F$_6$HgPd (space group R$\bar{3}$) by PET-OMat-S (machine-learned potential) -> frequency of the lowest Γ-point optical mode (negative values denote imaginary frequencies) 94.48 cm⁻¹